Computed values

densified SiO2 glass, reaction Si-O + HCl → Si-Cl + H-O of one molecule with one Si-O bond, for one 1.65 Å Si–O bond selected for low product energy, attacked Si coordinated by 4 O, leaving O by 2 Si, Si–O–Si angle 123° | transition-state theory on r²SCAN+rVV10 (remark: not checked against measurements; the glass is a bond-switching model; no tunnelling or back reaction) | log₁₀ A (pre-exponential factor A in s⁻¹, with zero-point correction, 25 °C) 13.8 | log10 of the rate constant in s⁻¹ from the pre-reaction complex at 400 °C 8.6 | log10 per-bond rate (s⁻¹, equilibrated with 1 bar of gas, 400 °C) -2.9 | log₁₀ A (pre-exponential factor A in s⁻¹, with zero-point correction, 400 °C) 13.2 | log10 of the rate constant in s⁻¹ from the pre-reaction complex at 900 °C 10.3 | log10 per-bond rate (s⁻¹, equilibrated with 1 bar of gas, 900 °C) 0.8
rhodium silicide (Pnma), P_i, kick-out configuration with P on the Si site, in equilibrium with 1 bar P2, provided no compound precipitates | PBEsol on rescaled r²SCAN geometries (remark: not checked against measurements; the lowest interstitial has a host atom off its site, which may take a high barrier to reach; in the undisturbed crystal it would dissolve less, bind to vacancies more strongly and perhaps move faster) | log10 of the equilibrium concentration of dissolved P in atoms per host atom at 100 °C -25.8 | log10 of the equilibrium concentration of dissolved P in atoms per host atom at 400 °C -16.3 | log10 of the equilibrium concentration of dissolved P in atoms per host atom at 800 °C -11.8
amorphous oxide with a metal composition of In:Ga:Zn = 2:1:3, O atom (bonded to 2 In, 1 Ga and 1 Zn; 3.05 Å from the defect) at an O vacancy (charge +2; the missing O was bonded to 2 In and 1 Zn; nearest metals Zn at 2.4 Å, Zn at 2.6 Å, In at 2.7 Å, In at 3.0 Å and In at 3.1 Å) | DFT-r2SCAN (remark: not checked against measurements; a learned potential made the glass; without the cell's charged background, about 0.2 eV higher per unit of positive charge; with the core hole its sign may differ) | initial-state O 1s core-level binding energy shift relative to the O average in the defect-free film 0.58 eV | initial-state O 1s core-level shift (CLS) from the same atom's binding energy in the pristine structure 0.15 eV
amorphous Al2O3 capped with amorphous ZrO2, O vacancy (charge +2; 4.2 Å into the amorphous ZrO2 from the interface; nearest its centre are O at 1.6 Å, O at 1.8 Å and Zr at 2.0 Å) in a stack | PBEsol on HSE06 geometries (remark: atoms' shifts narrowly missed their lab check; one small model of the interface; includes a wider rearrangement of the stack; atoms move off their sites) | defect-induced initial-state O 1s core-level shift for one atom 1.6 Å from the defect center 0.27 eV | defect-induced initial-state O 1s core-level shift for one atom 1.8 Å from the defect center 0.40 eV | defect-induced ΔEB(Zr 3d) (initial state, averaged over 2 atoms 2.0 Å from the defect center) 0.20 eV | defect-induced initial-state O 1s core-level shift for one atom 2.2 Å from the defect center 0.44 eV | defect-induced initial-state Zr 3d core-level shift for one atom 2.4 Å from the defect center 0.14 eV | defect-induced initial-state O 1s core-level shift for one atom 2.5 Å from the defect center 0.03 eV
an extra Co atom in amorphous SiOₓ with x = 1.5, charge +1, mean over cells' lowest sites | DFT-r2SCAN (remark: the glass is a bond-switching model) | net magnetic moment (spin) 1 Bohr magnetons
zirconium nitride (Fm-3m), V_Zr–Br complex, Br with 6 N and 4 Zr neighbors, including Zr vacancy formation, chemical potentials from gaseous Br2 for Br and the pure element for Zr | PBEsol on rescaled r²SCAN geometries (remark: not checked against measurements) | heat of solution without zero-point correction 7.45 eV | solution energy including r2SCAN zero-point energy 7.48 eV
polar orthorhombic (Pca21) HfO2 with Nd on 6.25% of the cation sites and compensating vacancies on 1.56% of the O sites, clamped to the polar phase's (111) plane at -2% biaxial strain, in its own lowest orientation, one quasi-random Hf30Nd2O63 cell | DFT-PBEsol (remark: not checked against measurements) | energy above the polar Pca2_1 film -0.9 meV per formula unit
bare (111)-oriented Ir, band of the up-and-down vibration of H bonded to three Ir (one mode per cell) at the reacting site before the step F* + H* → HF (earlier: HF dissociates at a bond to H), slab model with a cell area of 1.0 nm² | r²SCAN+rVV10 (remark: such values missed their lab check in r2SCAN+rVV10) | harmonic vibrational wavenumber ν̃ 1162 cm-1 | harmonic band position after H → D exchange 822 cm-1
InSb (F-43m) with Sn replacing 6.25% of the In atoms (9.0×10²⁰ cm⁻³), ordered neutral dopants, r2SCAN+rVV10 lattice parameters of the pristine host, spin-orbit coupling neglected | DFT-r2SCAN (remark: not checked against measurements; the sampled k-points may miss some valleys) | εF − εc 1.026 eV
monoclinic zirconia (P2_1/c), Ta_Zr-Y_Zr associate, lowest-energy structure taken separately for each charge | DFT-HSE06 (remark: the supercell may bias an open shell's anisotropy; not checked against measurements) | lowest principal elastic dipole moment at charge +1 and EF = Ev (positive sign: defect expands the lattice) 2.8 eV | intermediate principal value of the elastic dipole tensor (positive = expansive) for charge state +1, Fermi level at the VBM 4.5 eV | largest principal value of the elastic dipole tensor in charge state +1 with the Fermi level at the VBM (positive for lattice expansion) 4.9 eV
amorphous oxide with a metal composition of In:Ga:Zn = 1:3:2, Ga atom (bonded to 4 O at 1.80 to 1.86 Å) (the higher in coupling of 2 such), quenched sample no. 6, free of defects | r²SCAN with semicore states (remark: such values missed their lab check; a learned potential made the glass) | ⁷¹Ga quadrupolar coupling constant C_Q 8.1 MHz
adsorbed CH2NH on Al-terminated NiAl(100) | detailed balance with unit sticking on RPBE//rev-vdW-DF2 (remark: the same calculation in rev-vdW-DF2 missed its lab check on binding energies) | lg(k_des/s⁻¹) at T = 200 °C -4.3 | lg(k_des/s⁻¹) at T = 300 °C -0.4 | lg(k_des/s⁻¹) at T = 400 °C 2.2
bare (0001)-oriented Ru, band of the antisymmetric Ru-O stretch of O bonded to C and three Ru (mixed with the skeletal bend at Ru bonded to O and 9 Ru; 2 modes per cell) at the reacting site before the step OMe* → O* + CH3* (earlier: OMe is adsorbed alone), slab model with a cell area of 1.0 nm² | rev-vdW-DF2 | average interatomic distance in the bonds that stretch 2.153 Å
reaction MoI4(gas) + 2 Si2H6(gas) ⟶ MoSi2(solid) + 2 SiI2(gas) + 6 H2(gas) | rev-vdW-DF2 (remark: this method missed its lab check, putting depositions too far uphill) | ΔEel for the reaction -1.27 eV | ΔrG at 200 °C, pi = 1 bar for every gas -4.14 eV | ΔrG at 300 °C, pi = 1 bar for every gas -4.68 eV | ΔrG at 400 °C, pi = 1 bar for every gas -5.22 eV
cobalt (P6_3/mmc), [0001] tensile deformation with full transverse and shear relaxation | DFT-PBEsol (remark: past the first instability in PBEsol) | smallest cobalt–cobalt separation at maximum stress between atoms that were neighbours at zero strain 2.38 Å | largest separation of initially neighboring cobalt atoms at the highest stress reached 2.84 Å
gaseous triaz, name: the neutral radical of the 1,3-diisopropyltriazenido ligand | binary-encounter-Bethe (BEB) theory on G0W0 levels//ωB97X-D3(BJ) (remark: this method missed its lab check) | maximum total EI cross section 23.2 Å²
amorphous oxide with a metal composition of In:Ga:Zn = 1:1:4, quenched sample no. 6, free of defects | r²SCAN ΔSCF (remark: such values missed their lab check; a learned potential made the glass) | shift in mean XPS binding energy difference (O 1s − In 3d), referenced to crystalline In2O3 0.06 eV | change in mean [BE(O 1s) − BE(Ga 2p)] vs. crystalline β-Ga2O3 -0.15 eV | shift in mean XPS binding energy difference (O 1s − Zn 2p), referenced to crystalline ZnO -0.24 eV
zinc oxide, C_O, defect charge +4, off-center C resembling an interstitial next to a vacancy, scattering by free carriers excluded, 1e20 defects per cm³ | HSE06 (partly with r²SCAN force constants) + T-matrix and Boltzmann transport (remark: the same calculation in r2SCAN missed its lab check on dopants that give free carriers; from a small supercell, whose images affect the defect strongly; the longest shear waves are probably too slow; rough, as an atom is too loosely held to be harmonic; the force constants are rough) | mean inverse phonon lifetime at 0.5 THz from the defect mass difference alone 3.9e-05 ns⁻¹ | mean inverse phonon lifetime at 1 THz from the defect mass difference alone 0.00055 ns⁻¹
interstitial H near the interface of ZrO2/SiO2 on Si(001), 0.7 Å into the amorphous SiO2 from interface 1, the upper (001) face of Si against SiO2, bonded to 2 Si at charge +1, bonded to 1 Zr at charge -1 | DFT-HSE06 (remark: one site in one model; its rebonding leaves an atom further out short of a bond; this method missed its lab check) | isotropic 29Si hyperfine parameter at the most spin-polarized atom in charge state 0 -309.6 MHz
vacuum-separated Hf0.5Zr0.5O2 (100) slab containing 6 cation planes and constructed from the non-centrosymmetric orthorhombic structure (space group Pca2_1), polarization on c, alternating Hf and Zr layers, (1×2) cell, bare surfaces, 2 Lu-for-Hf substitution and 1 O vacancy per 51 Å² cell, dopants in the middle layers | r²SCAN+rVV10 (remark: not checked against measurements) | mean doping-induced bond-vector change in cation layer 1 from the face with the higher pre-doping vacuum level 0.35 Å | mean doping-induced bond-vector change in cation layer 2 from the face with the higher pre-doping vacuum level 0.42 Å | mean doping-induced bond-vector change in cation layer 3 from the face with the higher pre-doping vacuum level 0.36 Å | mean doping-induced bond-vector change in cation layer 4 from the face with the higher pre-doping vacuum level 0.10 Å | mean doping-induced bond-vector change in cation layer 5 from the face with the higher pre-doping vacuum level 0.03 Å | mean doping-induced bond-vector change in cation layer 6 from the face with the higher pre-doping vacuum level 0.02 Å
amorphous In-Ga-Zn oxide (In:Ga:Zn = 4:1:1), O atom (bonded to 2 In and 1 Ga; 2.75 Å from the defect) at an O vacancy holding one H (charge -1; as H on metal; the missing O was bonded to 4 In; nearest metals In at 1.6 Å, In at 2.0 Å, In at 2.3 Å, In at 2.7 Å and In at 3.8 Å) | DFT-r2SCAN (remark: not checked against measurements; a learned potential made the glass; it may ionize in a larger cell; metals trap two of the electrons, and in HSE06 such forms are almost never as stable as charge +1; without the cell's charged background, about 0.2 eV higher per unit of positive charge; with the core hole its sign may differ) | initial-state O 1s core-level binding energy shift relative to the O average in the defect-free film -0.16 eV | initial-state O 1s core-level shift (CLS) from the same atom's binding energy in the pristine structure -0.22 eV
amorphous oxide with a metal composition of In:Ga:Zn = 1:3:6, random atom, undefected | LAK ΔSCF on r²SCAN geometries (remark: not checked against measurements; a learned potential made the glass) | O 1s ⟨ΔEb⟩ over 64 sites (zero at the mean O binding energy of the film without defects) -0.04 eV | O 1s core-level binding energy shift relative to the O average in the defect-free film (minimum over 64 sites) -1.22 eV | ΔBE(O 1s) relative to the O mean in the defect-free film (max of 64 sites) 1.30 eV | 1σ spread of the O 1s core-level binding-energy shift over 64 sites 0.46 eV | O 1s XPS binding energy shift from the oxygen average of the defect-free film, mean of the 8 sites coordinated to 2 Ga and 1 Zn 0.43 eV | O 1s XPS binding energy shift from the oxygen average of the defect-free film, mean of the 3 sites coordinated to 2 Ga and 2 Zn 0.66 eV
fluorinated rutile SnO2(110) surface with F coverage of 9.3 nm⁻², reaction Sn(C2H5)2* + F* + Zn(C2H5)2(g) → Sn(C2H5)3* + ZnF(C2H5)(g) at a top Sn atom (originally bonded to 5 O and 1 F), in-plane supercell area: 1.29 nm2 | rev-vdW-DF2//r²SCAN+rVV10 (remark: not checked against measurements; a state may be metastable; sensitive to the slab's thickness) | ligand-uptake reaction energy 0.30 eV
the reaction SiH2I2* → SiH2I* + I* on Si-terminated NiSi2(111) precovered with 15.6 Ni per nm², 1.15 nm² cell | harmonic transition-state theory on RPBE//rev-vdW-DF2 (remark: an adsorbed state may be short-lived; it may split as it lands) | 200 °C forward rate constant, log10(k/s⁻¹) 12.0 | 300 °C forward rate constant, log10(k/s⁻¹) 12.1 | 400 °C forward rate constant, log10(k/s⁻¹) 12.1
amorphous In-Ga-Zn oxide (In:Ga:Zn = 2:1:2), O atom (bonded to 2 In, 1 Ga and 1 Zn; 3.73 Å from the defect) at interstitial H (charge -1; as a hydroxyl; nearest metals Zn at 2.6 Å, Zn at 2.7 Å, In at 2.7 Å, Ga at 3.0 Å and Zn at 3.2 Å) | LAK on r²SCAN geometries (remark: such values missed their lab check; a learned potential made the glass; it may ionize in a larger cell; metals trap two of the electrons, and in HSE06 such forms are almost never as stable as charge +1; includes a lasting rearrangement of the glass) | ¹⁷O QCC (C_Q) -1.77 MHz
In-Ga-O in the amorphous phase (In:Ga at. ratio 2:1), O atom (neighbours Ga at 1.84 Å (which has 4 O), In at 2.19 Å (5 O), In at 2.44 Å (5 O), In at 2.44 Å (6 O); 2.33 Å from the defect) at an O vacancy (charge 0; the missing O was bonded to 2 In and 2 Ga; nearest metals Ga at 1.6 Å, In at 2.1 Å, Ga at 2.2 Å, In at 2.4 Å and Ga at 3.4 Å) | DFT-r2SCAN (remark: not checked against measurements; a learned potential made the glass; the structure isn't a minimum in HSE06; with the core hole its sign may differ) | initial-state O 1s core-level binding energy shift relative to the O average in the defect-free film 0.27 eV | initial-state O 1s core-level shift (CLS) from the same atom's binding energy in the pristine structure 0.61 eV
an extra Fe atom in amorphous Si3N4, mean over cells' lowest sites | r²SCAN+rVV10 on r²SCAN geometries (remark: not checked against measurements; a learned potential made the glass; the guest binds to a flaw of the glass in some cells; charge or spin leaves the guest in some cells; inside a band) | (3+/2+) thermodynamic transition level above the valence band edge -0.38 eV
aqueous ligand substitution [ReO3(OH)(H2O)] + C6H8O7 → [ReO2(C6H6O7)(OH)(H2O)] + H2O, ligand, in any protonation state: citrate | ωB97M-V/SMD//B3LYP-D4 with no outer waters (remark: not checked against measurements, and ωB97M-V/SMD's mean absolute error on binding constants is 9.3 log units) | log10(Keq) at T = 25 °C -1.9 | standard Gibbs free energy of reaction at 25 °C 11.1 kJ mol⁻¹
3C-silicon carbide, B_C-B_C associate, 3C polytype, charge -1, spin 1/2, about C2v symmetry, nucleus: Si with 3 C at 1.89 to 1.91 Å and 1 B at 1.96 Å, 1.96 Å from the atom with the most spin, mean of 2 alike | DFT-HSE06 (remark: the isotropic part lacks core polarization) | weakest principal silicon-29 hyperfine coupling -45.3 MHz | ²⁹Si hyperfine parameter A2 (principal values ordered by magnitude) -47.4 MHz | ²⁹Si principal hyperfine coupling constant of largest magnitude -83.0 MHz
aluminum nitride, Zn_Al-V_Al associate, charge 0, spin 1, about Cs symmetry, nucleus: N with 3 Al at 1.89 Å, with the most spin | DFT-HSE06 (remark: the ground state is unsure; may be spin-contaminated) | isotropic hyperfine parameter A_iso of ¹⁴N 13.1 MHz | nitrogen-14 anisotropic hyperfine parameter (A∥ − a)/2 19.0 MHz | e²Qq/h (¹⁴N) 5.78 MHz | quadrupole asymmetry parameter 0.00 | spin density integrated over the atom's Voronoi cell 0.860 electrons | local s-channel spin population (PAW-sphere projection) 0.020 electrons
adsorbate-free W (110) facet, C atom (bonded to H and 2 C, and to 2 W of the surface; one of 3 alike) of intact adsorbed HfCp(NMe2)3, adsorbate coverage of 0.88 per nm² | RPBE ΔSCF on r²SCAN+rVV10 geometries (remark: its lab check passed, but had no case like this; partly dissociated, with a bond stretched by over 18%) | binding energy of the C 1s photoemission line (zero at the Fermi level, calibrated using one measured line) 284.24 eV
a-Ga2O3, O atom (neighbours Ga at 1.85 Å (which has 5 O), Ga at 1.89 Å (5 O), Ga at 1.97 Å (4 O); 2.64 Å from the defect) at interstitial H (charge -1; as H on metal; nearest metals Ga at 1.6 Å, Ga at 2.5 Å, Ga at 3.0 Å, Ga at 3.2 Å and Ga at 3.3 Å) | HSE06 ΔSCF on r²SCAN geometries (remark: not checked against measurements; a learned potential made the glass; usually not the lowest form at this charge; includes a lasting rearrangement of the glass; without the cell's charged background, about 0.2 eV higher per unit of positive charge) | O 1s chemical shift in binding energy, referenced to the average of all O sites in the defect-free film -0.59 eV